Calculated properties

1. TiCuGa$_{2}$ in Cmcm: PBEsol (remark: without LO-TO splitting) top optical phonon 266 cm-1
2. LaSc$_{5}$SiSe$_{3}$S$_{2}$ in Cm: PET-OMat-S (machine-learned potential) (remark: without LO-TO splitting) top optical phonon 365 cm-1
3. C18H10Cl2N2O4 in P21/c: r²SCAN+D3(BJ) (remark: without LO-TO splitting) top optical phonon 3224 cm-1
4. SiHBr3 in P63, at 4 GPa: rVV10 (remark: without LO-TO splitting) top optical phonon 2294 cm-1